DFT results

With r2SCAN+rVV10, we obtain for SiH3(NMe2) adsorbed on amorphous Si3N4 with 4.3 NH2 and 4.3 NH per nm² (coverage 0.86 per nm², intact) (remark: one small patch, and a learned potential made the glass; the surface is metastable, as it has a lower form) a shortest N-H···N hydrogen bond length, from surface H to acceptor N of 2.11 angstrom, a largest change in silicon-nitrogen bond length on adsorption of 0.038 angstrom and a largest change in silicon-hydrogen bond length on adsorption of -0.019 angstrom.
Calculations on the clean RuAl(110) surface after uptake of 4.0 Cl atoms/nm² (1.00 nm² surface cell) with r2SCAN+rVV10 (remark: r2SCAN+rVV10's magnetism here may be an artefact) yield a ⟨q_Bader⟩ before modification, surface Ru sites taking up 1 added Cl of -1.83 e, a mean atoms-in-molecules (AIM) Bader charge after the modification for surface Ru having 1 added Cl in its coordination shell of -1.58 e, an avg. Ru-Al back bond length, surface before modification, intact bonds, surface Ru with 1 added Cl of 2.577 angstrom and an average length of the unbroken Ru–Al back bonds after surface modification, for surface Ru atoms with 1 added Cl attached of 2.590 angstrom.
Calculations on the dissociation of adsorbed AlBr into adsorbed Al and Br on the Al-terminated Al3Ti(110) surface with harmonic transition-state theory on rev-vdW-DF2 (remark: this method missed its lab check on barriers) yield a base-10 logarithm of the forward reaction rate constant in s⁻¹ at 200 °C of 6.0, a base-10 logarithm of the forward reaction rate constant in s⁻¹ at 300 °C of 7.2, a base-10 logarithm of the forward reaction rate constant in s⁻¹ at 400 °C of 7.9, a log10 of the site-normalized backward rate constant in s⁻¹ at unit coverages, 300 °C of 9.0 and a log10 of the probability of reaction per surface impingement from the gas at 300 °C of 0.0.
Calculations on perovskite SrTiO3 with 1 substitutional Zn_Ti and 1 V_O in 8 formula units (most stable arrangement identified, P1 cell fully relaxed at 0 GPa) with GGA-PBEsol (remark: not checked against measurements) yield a wavenumber of the lowest-lying optic mode at the Brillouin-zone centre (39-atom cell, no LO–TO splitting) of 29 1/cm and a maximum optical phonon frequency at Γ (39-atom cell, LO–TO splitting neglected) of 860 1/cm.
With r2SCAN ΔSCF, we obtain for the Zr_Si-V_Si complex in quartz (SiO2) (space group No. 154) (charge 0, atom: Zr with 6 O at 1.91 to 2.79 Å, part of the defect) (remark: such values missed their lab check, which had only other elements) a Zr 3d XPS chemical shift vs. Zr on the Si site (q = 0) of 0.45 eV, an initial-state contribution to the Zr 3d core-level shift relative to substitutional Zr on the Si site in charge state 0 of 0.65 eV and a core-hole screening contribution to the Zr 3d binding-energy shift with respect to substitutional Zr_Si with charge 0 of -0.20 eV.
With r2SCAN ΔSCF on r2SCAN+rVV10 geometries, we obtain for a surface Rh atom (bonded to 9 Rh, and to F of the adsorbate; level with the adsorbate-free surface's top heavy atom; one of 6 alike) beside reacted XeF2 (split into Xe (on Rh) and 2 × F (on Rh)) on bare Rh(111) slab (surface coverage 1.01 nm⁻²) (remark: its lab check passed, but had no case like this; other products may be lower) a Rh 3d5/2 core-electron binding energy (CEBE) from EF on a scale anchored to one measured line of 306.83 eV, a Rh 3d5/2 core-level shift with respect to the substrate line of -0.39 eV, a ΔBE_initial(Rh 3d5/2) vs. substrate peak of -0.40 eV and a final-state component of the Rh 3d5/2 CLS (referenced to the substrate line) of 0.01 eV.
With r2SCAN+rVV10//rev-vdW-DF2, we obtain for CH3NH2* → CH2NH2* + H* on the Si-terminated NiSi2(111) surface (remark: the same calculation in rev-vdW-DF2 missed its lab check) an Ea from the adsorbed reactant of 2.21 eV and a TS energy vs. gas-phase reactant of 0.95 eV.
With one-shot HSE06 on r2SCAN+rVV10 orbitals and geometries, we obtain for a free-standing (101) slab of polar orthorhombic (Pca21) Hf0.5Zr0.5O2 with 8 cation layers (alternating hafnium and zirconium planes, polar direction c, 1 by 2 cell of area 74 Å² in which the positive face gains 3 F⁻ and the negative face has 3 O replaced by F) (remark: not checked against measurements; includes the effect of the field from its faces' net charge) an excess energy normalised to surface area, averaged over both sides, taking the crystal and free HF and H2O at 0 K as zero of 0.785 J/m2, a formation energy relative to bulk monoclinic P21/c and gas-phase HF and H2O at 0 K of 291.5 meV per cation and an energy change relative to the clean slab per surface charge pair added, with HF uptake and H2O release (negative if favourable) of -3.119 eV.
With ωB97M-V//PBE0-D3(BJ), we obtain for the gas-phase reaction Sb(tBu)3 → SbH(tBu)2 + Me2C=CH2 (remark: not checked against measurements) a reaction enthalpy change, ΔH_rxn (298 K) of 68.0 kJ mol⁻¹, a free energy change ΔG for the reaction at 298 K, 1 bar of 8 kJ mol⁻¹, a free energy change ΔG for the reaction at 500 K, 1 bar of -33 kJ mol⁻¹ and a free energy change ΔG for the reaction at 700 K, 1 bar of -73 kJ mol⁻¹.
With rev-vdW-DF2 with HSE06 band edges, we obtain for Sn on Zr's site in ZrSiO4 (space group I41/amd) (with the pure elements as reservoirs) (remark: not checked against measurements) a formation energy (EF = Eg/2) of 6.51 eV and a defect charge state q (EF at midgap) of 0.00 e.
Calculations on the reaction Ru(tmm)(CO)3 → Ru(tmm)(CO)2* + CO* (Ru(tmm)(CO)3 = tricarbonyl(trimethylenemethane)ruthenium) at a full inhibitor layer of 3-hexyne (bound by hexyne → C6H9* + ½ H2; 2.8 per nm²) on bare TiN(100) (1.78 nm² cell, gas at 10 Pa) with transition-state theory on optB88-vdW//r2SCAN+rVV10 (remark: not checked against measurements; from a constrained structure, not a true saddle; its electronic state is in doubt; with estimated vibrations) yield an Ea(from adsorbed state, 250 °C) in the Arrhenius rate law of 1.79 eV, a log k (base 10, k in s⁻¹) for the surface reaction from the adsorbed state at 250 °C of -4.2, a log10(k_−1/s⁻¹) for the reverse step at 250 °C of 4.3 and a log10 of the site-normalized forward reaction rate in s⁻¹ at 250 °C, treating the reaction as irreversible of -12.9.
Calculations on SiHI* → SiH* + I* on the Si-terminated tetragonal MoSi2(112) surface with harmonic transition-state theory on r2SCAN+rVV10//rev-vdW-DF2 (remark: the same calculation in rev-vdW-DF2 missed its lab check on barriers; the surface itself rearranges) yield a base-10 logarithm of the forward reaction rate constant in s⁻¹ at 200 °C of 11.0, a base-10 logarithm of the forward reaction rate constant in s⁻¹ at 300 °C of 11.4, a base-10 logarithm of the forward reaction rate constant in s⁻¹ at 400 °C of 11.6 and a log10 of the site-normalized backward rate constant in s⁻¹ at unit coverages, 300 °C of 7.7.
Calculations on an O atom (bonded to 4 Zn; 2.74 Å from the defect) at interstitial H (charge +1; as a hydroxyl; nearest metals In at 2.6 Å, In at 2.6 Å, Zn at 2.7 Å, Zn at 2.8 Å and Zn at 3.0 Å) in amorphous In-Zn-O with In:Zn = 2:1 with LAK on r2SCAN geometries (remark: such values missed their lab check; a learned potential made the glass; includes a lasting rearrangement of the glass) yield a ¹⁷O quadrupole coupling constant (C_Q) of -2.58 MHz.
With transition-state theory on r2SCAN+rVV10, we obtain for (cyclopentadienyl)tris(dimethylamido)hafnium adsorbed on a full inhibitor layer of pyridine (bound by pyridine → C5H4N* + ½ H2; 4.7 per nm²) on W(110) (clean surface) (at a gas pressure of 10 Pa, in a 1.48 nm² simulation cell) (remark: not checked against measurements; with estimated vibrations) a log10 of the fractional coverage of physisorbed or chemisorbed intact molecules in equilibrium with the gas at 250 °C, not counting reactions of -9.3.
With RPBE//rev-vdW-DF2, we obtain for the NH2(ads) layer on C49-TiSi2(021) (Si-term., a < c < b) (surface cell area 1.36 nm²) (remark: not checked against measurements; the surface itself rearranges; may be far too high, as forms that rebuild the surface were set aside) an adsorbate formation energy averaged over the layer, 16.2 nm⁻², with chemical potentials set by NH3(g) and H2(g) of 0.38 eV.
With rev-vdW-DF2, we obtain for NH2 adsorbed on Mo(110) precovered with 7.1 CO per nm² (1.12 nm² cell) a net Bader charge of the adsorbate of -0.41 e, an adsorption-induced work function shift Δφ of -0.43 eV and a highest adsorbate normal-mode frequency (harmonic approximation) of 3403 1/cm.
Calculations on a Ga atom (with a share of the trapped electrons; neighbours O at 1.90, 1.92 and 1.97 Å; nearest metal Ga at 2.80 Å; 1.55 Å from the defect) at an O vacancy (charge 0; the missing O was bonded to 2 In and 2 Ga; nearest metals Ga at 1.5 Å, Ga at 1.7 Å, In at 2.3 Å, In at 2.4 Å and Ga at 3.4 Å) in amorphous oxide with a metal composition of In:Ga:Zn = 4:1:1 with r²SCAN (remark: a learned potential made the glass; the structure isn't a minimum in HSE06) yield a change in atomic-sphere s occupancy Δns (same atom, with the defect minus without) of 0.09.
As measured, PdCu3 (Pm-3m) has a = 3.65 Å (L1_2). With r²SCAN, we obtain for L12 PdCu3 a lattice parameter a of 3.6723 angstrom.
With r2SCAN+rVV10, we obtain for one H2 molecule in glassy Al2SiO5 (at rest in the lowest-energy site of one cell, centered 2.48 Å from the nearest atom of the pristine glass, shortest contact H–O 2.30 Å) (remark: a learned potential made the glass; bonds of the glass change; counted from a lower form of the glass) a harmonic wavenumber ν̃ of the highest-frequency guest mode in a rigid glass matrix of 4350 1/cm, a 2nd highest guest harmonic frequency in the frozen-host approximation of 520 1/cm, a 3rd highest harmonic normal-mode frequency of the gas species with the glass network fixed of 490 1/cm, a 4th largest harmonic wavenumber of the guest species with the host immobilized of 370 1/cm, a 5th largest harmonic wavenumber of the guest species with the host immobilized of 300 1/cm and a 6th largest harmonic wavenumber of the guest species with the host immobilized of 230 1/cm.
Calculations on the silyl-transfer reaction GeH4 + Si2H6 → GeH3SiH3 + SiH4 in the gas phase with transition-state theory with Eckart tunneling on PBE0-D3(BJ)//ωB97X-D3(BJ) (remark: not checked against measurements) yield a log10 of the high-pressure-limit rate constant (cm³ molecule⁻¹ s⁻¹) at 100 °C of -51.2, a log10 of the high-pressure-limit rate constant (cm³ molecule⁻¹ s⁻¹) at 200 °C of -43.0, a log10 of the high-pressure-limit rate constant (cm³ molecule⁻¹ s⁻¹) at 300 °C of -37.5 and a log10 of the high-pressure-limit rate constant (cm³ molecule⁻¹ s⁻¹) at 400 °C of -33.7.
Calculations on the recoil ejection of F from the surface of Si0.5Ge0.5(100)-(2×1), with one H on each dimer atom, then modified (added HF: 1.6 per nm²) (kick along the outward normal to the F atom, which has 1 F-Si bond to the surface and lies 0.23 Å below the highest atom, 1.22 nm² cell at 0 K) with PBEsol on r2SCAN geometries (remark: not checked against measurements) yield an energy to remove a neutral F atom to infinity without relaxation of 6.61 eV.
With r2SCAN ΔSCF on r2SCAN+rVV10 geometries, we obtain for a surface In atom (bonded to 4 O, and to O of the adsorbate; 1.1 Å below the adsorbate-free surface's top heavy atom) beside reacted acetic acid (split into C2H3O2 (on In and Zn) and H (on O)) on bare a-InGaZnO4 surface (surface coverage 0.86 nm⁻²) (remark: its lab check passed, but had no case like this; one small patch, and a learned potential made the glass; other products may be lower) an In 3d5/2 core-level shift with respect to the substrate line of 0.46 eV, a ΔBE_initial(In 3d5/2) vs. substrate peak of 0.24 eV and a final-state component of the In 3d5/2 CLS (referenced to the substrate line) of 0.22 eV.
Calculations on the bimolecular gas-phase exchange B(CH3)3 + AlCl3 → BCl(CH3)2 + Al(CH3)Cl2 with ωB97X-D3(BJ) yield a ΔS‡ (298 K, 1 bar, singlet path, vs. separated reactants) of -179.3 J/(mol K) and a ZPE contribution to ΔH‡ relative to the separated reactants on the singlet surface of 5.3 kJ mol⁻¹.
Calculations on the reaction Ru(cymene)(tmm)* → Ru(cyclo[C(CH(CH3)2)CHCHC(CH2)CHCH])(tmm)* + H* on Ru(0001) precovered with 10.1 H per nm² (1.59 nm² cell, cymene: p-cymene, tmm: trimethylenemethane) with RPBE//rev-vdW-DF2 (remark: the search may have missed a lower arrangement of the layer) yield a transition-state destabilisation relative to the clean surface, both energies referenced to the gas (positive = less stable) of 0.34 eV.
Calculations on pyridine adsorbed on the clean Ir(111) surface (not dissociated, surface concentration 0.98E14 cm-2) with r2SCAN+rVV10 (remark: this method missed its lab check) yield a ΔE_ads (negative means binding) of -2.22 eV.
With LDA, we obtain for a 4-layer stack of BN in Ab Bc Ab Bc stacking (sites lettered from the bottom, anions in capitals, doped by two symmetric gates, carriers at 300 K, atoms held fixed) (remark: not checked against measurements) a fraction of the added charge held by layer 3 from the bottom with the stack doped to 1×10¹³ holes per cm² of 0.32, a fraction of the added charge held by layer 4 from the bottom with the stack doped to 1×10¹³ holes per cm² of 0.12, a fraction of the added charge held by layer 1 from the bottom with the stack doped to 0.3×10¹³ holes per cm² of 0.56, a fraction of the added charge held by layer 2 from the bottom with the stack doped to 0.3×10¹³ holes per cm² of 0.08, a fraction of the added charge held by layer 3 from the bottom with the stack doped to 0.3×10¹³ holes per cm² of 0.31 and a fraction of the added charge held by layer 4 from the bottom with the stack doped to 0.3×10¹³ holes per cm² of 0.06.
Calculations on GaEt3 adsorbed on AlN(0001), with NH2 on three in four of the top Al atoms and NH3 on the rest (coverage 1.00 per nm², intact) with RPBE-D3//r2SCAN+rVV10 (remark: not checked against measurements; the slab has an unscreened polarization field) yield a ΔE_ads (negative means binding) of -0.86 eV.
Calculations on HfO2:Pb (Pca2₁, 3.12% cation-site substitution, 1.56% of O sites vacant for charge balance) (unstressed, one Hf31PbO63 SQS, uniform polarization inversion, polar → tetragonal → reversed polar) with r²SCAN (remark: the same calculation in r2SCAN+rVV10 missed its lab check; the tetragonal structure is no minimum here, so the path may pass by others; real films switch at far lower fields) yield an Ec (intrinsic, max. path slope, forward) of 16.3 MV/cm and a backward intrinsic coercive field (maximum-slope estimate from the switching path) of 10.5 MV/cm.
With r2SCAN+rVV10, we obtain for a free-standing wurtzite (P6_3mc) GaN(0001) slab with 5 cation layers (zero adsorbate coverage) (remark: this method missed its lab check; it may have no barrier to the lower form; only metastable) a percentage change from bulk in the separation of cation layers 1 and 2 (labelled from the positively polarised face) of 1.1 %, a percentage change from bulk in the separation of cation layers 2 and 3 (labelled from the positively polarised face) of -0.6 %, a percentage change from bulk in the separation of cation layers 3 and 4 (labelled from the positively polarised face) of -0.5 % and a percentage change from bulk in the separation of cation layers 4 and 5 (labelled from the positively polarised face) of 0.3 %.
With r2SCAN+rVV10, we obtain for the reaction O-[C3H9Si]* + MoO2Cl2 → O-MoO2Cl* + [C3H9Si]Cl at a full inhibitor layer of (diethylamino)trimethylsilane (bound by SiMe3(NEt2) + H* → SiC3H9* + C4H11N; 2.7 per nm²), less one molecule per cell, on a-Al2O3 (7.2 OH/nm²) (1.11 nm² supercell) (remark: not checked against measurements; one patch of a glass that a learned potential made; the slab has a lower form) a ΔETS (vs. separated reactants) of 0.14 eV, an activation energy Ea referenced to the adsorbed state of 1.39 eV, a reaction energy from the separated reactants to the adsorbed products of -0.76 eV and a reaction energy to the fully separated products, referenced to the separated reactants of -0.31 eV.
Calculations on the gas-phase reaction ZrHCl3 → ZrCl3 + H with r2SCAN-D4//PBE0-D3(BJ) (remark: not checked against measurements) yield a bond dissociation enthalpy at 298 K of 282.4 kJ mol⁻¹.
Calculations on interstitial H in amorphous In-Ga-Zn oxide (In:Ga:Zn = 1:3:6) (154-atom sample no. 6) with DD-PBE0 (remark: a learned potential made the glass; the activation energy is too high, to judge by measurements) yield a long-range diffusion barrier relative to the most stable site, q = +1 of 1.15 eV.